Computed values

* gas-phase dissociation Ta(vinyl)F4⁻ → Ta(vinyl)F3⁻ + F: ωB97M-V//ωB97X-D3(BJ) (remark: not checked against measurements) dissociation energy (T = 0 K) 6.01 eV
* gas-phase dissociation TiCpMe⁻ → TiCp + CH3⁻: ωB97M-V//ωB97X-D3(BJ) (remark: not checked against measurements; a ground state's spin is unsure; more diffuse functions might bind the anion more) dissociation energy (T = 0 K) 3.14 eV
* the gas-phase dissociation RuI(CO)4⁺ → Ru(CO)4 + I⁺: ωB97M-V//ωB97X-D3(BJ) (remark: not checked against measurements; includes a large, rough spin-orbit shift) dissociation energy (T = 0 K) 4.81 eV
* CH₂C(O)OH + H⁺ dissociation channel of isolated AcOH⁺, parent molecule: acetic acid: ωB97M-V//ωB97X-D3(BJ) (remark: not checked against measurements) dissociation energy (T = 0 K) 7.19 eV
* gas-phase fragmentation of the SiFBr⁻ anion to Br⁻ and neutral SiF: ωB97M-V//ωB97X-D3(BJ) (remark: not checked against measurements) dissociation energy (T = 0 K) 1.53 eV
* the gas-phase dissociation Bi(SiH3)⁻ → Bi⁻ + SiH3: ωB97M-V//ωB97X-D3(BJ) (remark: not checked against measurements) dissociation energy (T = 0 K) 2.55 eV
* gas-phase dissociation AsMe2(NHMe)⁺ → AsMe(NHMe) + CH3⁺: ωB97M-V//ωB97X-D3(BJ) (remark: not checked against measurements) dissociation energy (T = 0 K) 4.77 eV
* gas-phase dissociation TaF4(OtBu)⁺ (rearranged) → TaF3(OtBu)⁺ + F: ωB97M-V//ωB97X-D3(BJ) (remark: not checked against measurements) dissociation energy (T = 0 K) 2.83 eV
* the gas-phase dissociation GeCl⁻ → Ge + Cl⁻: ωB97M-V//ωB97X-D3(BJ) (remark: not checked against measurements; an atom's spin-orbit lowering may be too small) dissociation energy (T = 0 K) 1.71 eV
* removal of one neutral N₂ fragment from the free W(CO)₄(N₂)⁻ ion to leave W(CO)₄⁻: ωB97M-V//ωB97X-D3(BJ) (remark: not checked against measurements) dissociation energy (T = 0 K) 0.97 eV
* the gas-phase dissociation Ni(C2H4)(CO)3⁺ → Ni(C2H4)(CO)2 + CO⁺: ωB97M-V//ωB97X-D3(BJ) (remark: not checked against measurements; the double hybrid and the other functionals disagree) dissociation energy (T = 0 K) 7.59 eV
* the gas-phase dissociation MoCl5(SH)⁻ → MoCl5 + SH⁻: ωB97M-V//ωB97X-D3(BJ) (remark: not checked against measurements; far from the other functionals) dissociation energy (T = 0 K) 3.01 eV
* gas-phase dissociation Zr(CH2SiMe3)Cl3⁺ (rearranged) → Zr(CH2SiMe3)Cl2⁺ (rearranged) + Cl: ωB97M-V//ωB97X-D3(BJ) (remark: not checked against measurements) dissociation energy (T = 0 K) 2.14 eV
* gas-phase dissociation Si(vinyl)Cl⁺ → Si(vinyl) + Cl⁺: ωB97M-V//ωB97X-D3(BJ) (remark: not checked against measurements) dissociation energy (T = 0 K) 9.05 eV
* the gas-phase dissociation ZnMe2(py)⁺ → ZnMe(py)⁺ + CH3, py: pyridine: ωB97M-V//ωB97X-D3(BJ) (remark: not checked against measurements) dissociation energy (T = 0 K) 0.33 eV
* gas-phase dissociation BuPO3H2⁺ (rearranged) → CH2CH2P(O)(OH)2 + C2H5⁺, parent molecule: butylphosphonic acid: ωB97M-V//ωB97X-D3(BJ) (remark: not checked against measurements) dissociation energy (T = 0 K) 3.20 eV